Simulation summary

formula  theory  remark  result
P-421c Pd4Se(001) on R-3m Ti5Al2C3(0001)  r2SCAN+rVV10  -  work of separation (WoS) 4.96 J/m^2; minimum interfacial distance 2.56 Å; contact potential across the interface -0.0702 eV
Pnma Ca2Si(011) on P21/c Sr2B2O5(001)  r2SCAN+rVV10  -  work of separation (WoS) 1.01 J/m^2; minimum interfacial distance 2.30 Å; interface dipole (ID) 1.49 eV
I-42m Cu2ZnSiTe4(001) on Pm-3m SrTiO3(100)  r2SCAN+rVV10  -  work of separation (WoS) 0.665 J/m^2; minimum interfacial distance 1.92 Å; interface dipole (ID) 1.92 eV
R3m MoS2(0001) on P42/mnm SnO2(100), fit 2  r2SCAN+rVV10  -  work of separation (WoS) 0.322 J/m^2; minimum interfacial distance 3.02 Å; interface dipole (ID) -0.560 eV
tetragonal HfO₂(100) on Bi₁₂GeO₂₀(110)  r2SCAN+rVV10  -  work of separation (WoS) 1.50 J/m^2; minimum interfacial distance 2.08 Å; interface dipole (ID) 0.349 eV
Ge(111) on PrNbO₄(110), coincidence cell 2  r2SCAN+rVV10  -  work of separation (WoS) 0.962 J/m^2; minimum interfacial distance 1.86 Å; interface dipole (ID) 2.44 eV
RuO₂(101) on ThIr₅(101̄0)  r2SCAN+rVV10  -  work of separation (WoS) 3.50 J/m^2; minimum interfacial distance 2.10 Å; contact potential across the interface 1.87 eV
HoTl(100) on NaCl(100)  r2SCAN+rVV10  this method failed a lab check: work of separation  work of separation (WoS) 0.468 J/m^2
NbB(001) on Ag₃Sn(001)  r2SCAN+rVV10  -  work of separation (WoS) 2.41 J/m^2; minimum interfacial distance 2.27 Å; contact potential across the interface -0.888 eV
Cu₃TaSe₄(110) on LaScO₃(100)  r2SCAN+rVV10  -  work of separation (WoS) 0.873 J/m^2; minimum interfacial distance 1.81 Å; interface dipole (ID) 0.711 eV
SrMg(110) on Cu(110), coincidence cell 2  r2SCAN+rVV10  -  work of separation (WoS) 2.24 J/m^2; minimum interfacial distance 2.51 Å; contact potential across the interface -1.61 eV
Na(110) on V₃Sb(110)  r2SCAN+rVV10  -  work of separation (WoS) 1.26 J/m^2; minimum interfacial distance 3.03 Å; contact potential across the interface -0.962 eV
β-W(100) on YSe(100)  r2SCAN+rVV10  -  work of separation (WoS) 2.28 J/m^2; minimum interfacial distance 2.59 Å; contact potential across the interface 2.28 eV
Zr₂Si(211) on ZrGeTe₄(010)  r2SCAN+rVV10  this method failed a lab check: work of separation  work of separation (WoS) 1.53 J/m^2
Mg₃Sb₂(0001) on TiO₂(112) (I4₁/amd)  r2SCAN+rVV10  -  work of separation (WoS) 0.981 J/m^2; minimum interfacial distance 1.96 Å; interface dipole (ID) -1.60 eV
P4/mmm TaRu(101) on Fm-3m PbSe(100)  r2SCAN+rVV10  this method failed a lab check: work of separation  work of separation (WoS) 2.16 J/m^2